| formula | symmetry | system | theory | computed direct gap E_g,dir [eV] |
|---|---|---|---|---|
| In2GaAl2As5 | I-4m2 | - | TPSSh | 1.214 |
| MgHgZnSe₃ | No. 156 | biaxially strained by -2% in the (112̄0) plane | r²SCAN | 0.710 |